Task: estimate the PBEsol result for rhombohedral Sc₃B₃N in R-3m, rhombohedral.
Answer: E_form -1.16 eV per atom

Q: What does derived from displacements and Berry phases for the dielectric response (r²SCAN+U) give for VFeO₄-II?
A: The wavenumber of the lowest infrared-active vibration is 159 cm⁻¹.

Task: estimate the r²SCAN+U result for orthorhombic Ti₂CaO₄ in Cmcm, orthorhombic.
Answer: B_0 176 GPa

Task: estimate the r2SCAN result for the hexagonal Re₂B (0001) surface in P6₃/mmc, hexagonal.
Answer: electron work function 4.72 eV

Q: What does r²SCAN+rVV10 give for tetragonal Be₃MgTe₄ in P-4m2, tetragonal?
A: The magnetic moment is 0.00 μB/atom.

Task: estimate the r²SCAN+rVV10 result for trigonal GaCuSiP₂S in P3₁, trigonal.
Answer: mass density 3.85 g/cm³, energy above the convex hull of competing phases 9 meV per atom and crystal binding energy relative to isolated atoms 4.15 eV per atom

Task: estimate the r²SCAN+U result for hexagonal Ni₃Mg₂O₈ in P6₃mc, hexagonal.
Answer: calculated electronic band gap 0.75 eV

Q: What does r2SCAN give for tetragonal Mn₄ZnN₅ in I4/m, tetragonal?
A: The average volume per atom is 9.2 Å³/atom.

Q: What does r2SCAN give for LaGaGeO5 in Pbam?
A: The magnetic moment is 0.00 μB/atom.

Q: What does Boltzmann equation in r²SCAN+rVV10 give for monoclinic SnRb₄CsP₃ in P2₁/c, monoclinic (temperature: 300)?
A: The lattice thermal conductivity (κ_xx + κ_yy + κ_zz)/3 at room temperature (r2SCAN, BTE) is 0.30 W/(m·K), the lattice contribution to the thermal conductivity along the least conducting axis at room temperature, calculated by solving the BTE with the r²SCAN functional is 0.28 W/(m·K), the r2SCAN Boltzmann-transport lattice thermal conductivity anisotropy (highest/lowest direction) at room temperature is 1.18, the r2SCAN+vdW average phonon linewidth-to-frequency ratio at room temperature is 4.9 % and the wave-like tunneling fraction of the lattice thermal conductivity at room temperature from r2SCAN with van der Waals corrections is 52 %.

Task: estimate the perturbation theory (r²SCAN) result for orthorhombic SnTe in Pnma, orthorhombic (temperature: 300, bands: hse06, carriers: holes, doping: 19).
Answer: electronic dielectric constant supplied to AMSET 20.2

Q: What does r²SCAN+rVV10 give for trigonal ordered Rb₀.₅Na₀.₅SnSb in P3m1, trigonal?
A: The modulus of elasticity in shear is 16 GPa and the tensile modulus is 39 GPa.

Q: What does r2SCAN give for rhombohedral BiLa₆O₁₂ in R-3, rhombohedral?
A: The mass density is 6.51 g/cm³, the energy above the convex hull of competing phases is 36 meV per atom, the crystal binding energy relative to isolated atoms is 6.28 eV per atom and the electronic density of states at the Fermi level N(E_F) is 0.51 per eV per atom.

Task: estimate the TASK result for tetragonal CdSi₇P₂ in I-4m2, tetragonal.
Answer: calculated difference between the minimum direct gap and the fundamental gap with the TASK functional 0.00 eV

Task: estimate the r²SCAN, intrinsic part, bands filled at 300 K result for orthorhombic ordered Ta₃W₀.₅Mo₂.₅N₄ in Pmm2, orthorhombic.
Answer: intrinsic spin Hall conductivity calculated with r²SCAN -309 ħ/e S/cm and r2SCAN spin Hall conductivity with spin polarization parallel to the spin current 446 ħ/e S/cm

Q: What does r²SCAN+rVV10 give for rhombohedral SnHfN₂ in R-3m, rhombohedral?
A: The magnetic moment is 0.00 μB/atom.

Q: What does HSE06 give for orthorhombic ZnSiS₃ in C222₁, orthorhombic?
A: The calculated minimum direct band gap is 4.41 eV.

Task: estimate the r2SCAN result for Ba2LaHg2Zn in P4/mmm.
Answer: B_0 33 GPa

Q: What does r2SCAN give for monoclinic ordered Bi₂W₀.₅Mo₀.₅O₆ in P2₁, monoclinic?
A: The E_form is -1.79 eV per atom.

Task: estimate the r2SCAN result for the hexagonal SnCuY₃S₇ (10-12) surface in P6₃, hexagonal (remark: may be polar).
Answer: E_surf 0.72 J/m^2

Q: What does r²SCAN+rVV10 give for cubic SnPo in Fm-3m, cubic?
A: The average volume per atom is 33.7 Å³/atom.

Q: What does r²SCAN+rVV10, from the Fermi surface give for cubic LiSb₂Se₄ in Fd-3m, cubic?
A: The average plasma frequency is 2.41 eV.

In experiments on InCuS2 (I-42d), the ionisation energy is 5.05 eV.
Task: estimate the r2SCAN result for the (110) facet of roquesite (InCuS₂).
Answer: E_vac − E_VBM 5.19 eV

Q: What does r2SCAN give for tetragonal WP in P4₂mc, tetragonal?
A: The E_form is -0.41 eV per atom.